Computed values

According to vdW-DF3-opt1, Cu2Ga2SeTe3 (Amm2) (remark: doubtful: it includes the strain energy of another functional's geometry) has a ΔH$_{f}$ of -0.2 eV per atom.
According to GGA-PBEsol, Ti$_{5}$TaC$_{2}$ (Pm, no. 6) has a N(E) within ~0.2 eV of E$_{F}$ of 0.810 states/eV per atom.
According to r2SCANh, MnZnF4 (P1) (remark: not the ground state; doubtful: it includes the strain energy of another functional's geometry) has an energy relative to the Pnc2 ordering of -0.033 meV per atom.
According to MACE-MPA-0 (machine-learned potential), Au$_{7}$V$_{5}$ (C2/m, no. 12) has a ΔH$_{f}$ of 0.1 eV per atom.
At the GGA-PBEsol level, NbTiGe$_{2}$Si$_{2}$ (F222, no. 22) shows a N(E) within ~0.2 eV of E$_{F}$ of 0.282 states/eV per atom, a polycrystalline shear modulus in the Voigt-Reuss-Hill approximation of 116.5 GPa, a VRH-averaged elastic modulus E of 279.9 GPa, a Hill-averaged Poisson ratio of 0.202, a longitudinal sound velocity v$_{l}$ (polycrystalline) of 6.994 km s⁻¹ and a transverse wave speed c$_{T}$ in a polycrystalline solid of 4.276 km s⁻¹.
According to GGA-PBEsol, AlGaMgSe$_{2}$TeS (P1, no. 1) (P1-ordered, unlike-pair fraction 67%) has a ΔH$_{f}$ of -0.8 eV per atom.
At the GGA-PBEsol level, Chevrel-phase Mo$_{3}$Te$_{4}$ (+1.6% biaxial strain in (11$\bar{2}$0), no Poisson relaxation) shows an energy relative to the unstrained structure of 3.644 meV per atom and an average in-plane normal stress (+ tensile, − compressive) of 1.394 GPa.
At the r²SCAN level, TaKO$_{3}$ (Cmmm, no. 65) shows a polycrystalline shear modulus in the Voigt-Reuss-Hill approximation of 69.42 GPa, a VRH-averaged elastic modulus E of 180.3 GPa, a ΔE (vs. Pm$\bar{3}$m phase) of 40.40 meV per atom, a Hill-averaged Poisson ratio of 0.298 and a longitudinal sound velocity v$_{l}$ (polycrystalline) of 6.034 km s⁻¹. Measurements on TaKO3 (Pm-3m) find a shear modulus of 124 GPa, a Young's modulus of 316 GPa and a Poisson's ratio of 0.27.
At the HSE level, NbSn2S5Se (P3m1) shows a N(E) within ~0.2 eV of E$_{F}$ of 0.198 states/eV per atom.
According to HSE, Ti$_{2}$Al$_{2}$O$_{7}$ (C2/c, no. 15) (under 12 GPa) has a theoretical energy gap of 4.6 eV.
According to mBJ, PbLa$_{2}$ZnO$_{6}$ (R$\bar{3}$, no. 148) (remark: doubtful) has a directionally averaged hole effective mass (harmonic mean) of 1.044 m0.
At the rev-vdW-DF2 level, LaPtGe2Si (I4mm) shows an elastic modulus C$_{33}$ of 147.7 GPa, an elastic modulus C$_{44}$ of 48.22 GPa, a Hill-averaged Poisson ratio of 0.312, a longitudinal sound velocity v$_{l}$ (polycrystalline) of 4.340 km s⁻¹, a transverse wave speed c$_{T}$ in a polycrystalline solid of 2.268 km s⁻¹ and an elastic-constant Debye temperature T$_{D}$ of 277.6 K.
According to r2SCAN+D3(BJ), Hf$_{5}$S$_{2}$Se$_{6}$Te$_{2}$ (P3m1, no. 156) (+2.4% biaxial strain in (0001), no Poisson relaxation) has an energy relative to the unstrained structure of 11.79 meV per atom and an average in-plane normal stress (+ tensile, − compressive) of 3.054 GPa.
According to HSE06+D3(BJ), C$_{3}$H$_{3}$ClN$_{2}$O$_{3}$ (P2$_{1}$/m, no. 11) has a theoretical min. direct gap of 4.303 eV and a directionally averaged hole effective mass (harmonic mean) of 3.213 m0.
At the r²SCAN level, AlIn$_{2}$BP$_{4}$ (Amm2, no. 38) shows an E$_{onset}$ (α = 10 μm⁻¹) of 2.322 eV, an optical reflectance for 589 nm light of 31.70 %, an index of refraction at 589 nm of 3.548, an imaginary refractive index (589 nm) of 0.308, an index of refraction at 193 nm of 1.451 and an imaginary refractive index (193 nm) of 2.799.
According to HSE, Y2NBi (P4/nmm) (+6.75% shear strain between [100] and [001]) has a theoretical energy gap of 0.0 eV.